Computed values

PBE0-D3(BJ) run on gaseous SeMe(SH) finished: distance from the central Se to the ligand C atom = 1.945 Å, distance from the central Se to the ligand S atom = 2.184 Å, IAO partial charge of the central Se atom = 0.13 e, atoms-in-molecules (AIM) charge of the central Se atom = 0.22 e
PBE0-D3(BJ) run on gaseous SeMeBr finished: distance from the central Se to the ligand C atom = 1.935 Å, distance from the central Se to the ligand Br atom = 2.313 Å, IAO partial charge of the central Se atom = 0.20 e, atoms-in-molecules (AIM) charge of the central Se atom = 0.28 e
PBE0-D3(BJ) run on gaseous SeMe(NHtBu) finished: distance from the central Se to the ligand C atom = 1.937 Å, distance from the central Se to the ligand N atom = 1.851 Å, IAO partial charge of the central Se atom = 0.27 e, atoms-in-molecules (AIM) charge of the central Se atom = 0.42 e
ωB97X-D3(BJ) run on gaseous SeMe(SH)⁺, doublet, cation of: methyl(sulfanyl)selenium finished: Se–C separation = 1.931 Å, Se–S separation = 2.115 Å, angle subtended at Se by C and S = 97 deg
PBE0-D3(BJ) run on gaseous SeMe(OtBu) finished: distance from the central Se to the ligand C atom = 1.934 Å, distance from the central Se to the ligand O atom = 1.798 Å, IAO partial charge of the central Se atom = 0.41 e, atoms-in-molecules (AIM) charge of the central Se atom = 0.57 e
ωB97X-D3(BJ) run on gaseous Se(CF3)Cl⁻, doublet, anion of: chloro(trifluoromethyl)selenium finished: Se–C separation = 1.928 Å, Se–Cl separation = 2.722 Å, angle subtended at Se by C and Cl = 91 deg
PBE0-D3(BJ) run on gaseous SePhCl finished: distance from the central Se to the ligand C atom = 1.902 Å, distance from the central Se to the ligand Cl atom = 2.178 Å, IAO partial charge of the central Se atom = 0.28 e, atoms-in-molecules (AIM) charge of the central Se atom = 0.43 e